First-principles data

SiF4 on the bare RuAl(110) surface, coverage 1.00 per nm², intact by r2SCAN+rVV10 (remark: partly dissociated, with a bond stretched by over 18%; at best metastable, as a reacted form is lower in r2SCAN+rVV10) -> distortion energy of the surface on adsorption 0.24 eV, ΔE_def of the adsorbate 5.15 eV, interaction energy of adsorbate and substrate frozen in their adsorbed geometries -5.90 eV, nonlocal correlation contribution to the adsorption energy (dispersion) -0.35 eV, zero-point vibrational energy difference upon adsorption -0.04 eV, harmonic wavenumber of the highest-frequency adsorbate mode 917 1/cm